DFT results

crystal  symmetry  case  method  calculated bandgap [eV]  measured
OsGaOCl4  C2/m  -  HSE06 hybrid DFT  0.00  -
half-Heusler TiPdSn  F-43m  -  WC  0.48  -
ordered Mg0.5Zn0.5O  P-4m2  +1% isotropic strain within the (001) plane  r2SCAN meta-GGA  2.26  Mg0.5Zn0.5O (alloy): band gap 4.5 eV (film)
TaWS2Se2  P3m1  +2% biaxial strain in the (0001) plane  HSEsol  0.00  -
In1 O8 Sc1 W2  P-3m1  -  GW (G0W0@r²SCAN)  6.70  -
Ga5As3Sb2  Imm2  -  HSE06 hybrid DFT  0.69  GaAs0.6Sb0.4 (alloy, F-43m): band gap 0.95 eV (298 K, E0 transition; flash-evaporated films and bulk samples, optical measurement)
3R-tungsten(IV) sulfide  -  +1.2% isotropic strain within the (0001) plane  r²SCANh  1.55  unstrained WS2 (3R, R3m): optical gap 2.07 eV
Al1 Ti7  P4/mmm  -  HSE06 hybrid DFT  0.00  -
Al1 Rh2 Zn1  Fm-3m  uniaxially strained by -1% along [001]  HSE06 hybrid DFT  0.00  -
Nb2Cu  Fmmm  -  HSE06 hybrid DFT  0.00  -
Nb2 Ta3 W1  Cmmm  -  HSE06 hybrid DFT  0.00  -
S2 Sc2 Te1  Immm  -  LAK  1.32  -